Simulation summary

Ru thermal ALD process Ru(EtCp)2/N₂O on Ru(0001), doses: 10 Pa for 2 s then 100 Pa for 10 s, with 5 s purges
functional: a mean-field microkinetic model on optB88-vdW//rev-vdW-DF2 (worse than guessing on published processes)
remark: this model missed its lab check; the model has no sink for the precursor's carbon, so any that stays limits growth
T_min of the ALD window (scan range 50–400 °C): 325 °C

thermal ALD of Rh on the Rh(111) surface from cyclopentadienylrhodium dicarbonyl and N₂O, doses: 10 Pa for 2 s then 100 Pa for 10 s, with 5 s purges
functional: a mean-field microkinetic model on rev-vdW-DF2 (worse than guessing on published processes)
remark: this model missed its lab check; the model has no sink for the precursor's carbon, so any that stays limits growth; the precursor may go on decomposing, so the real window may end far lower; the film may be impure
T_min of the ALD window (scan range 50–400 °C): 275 °C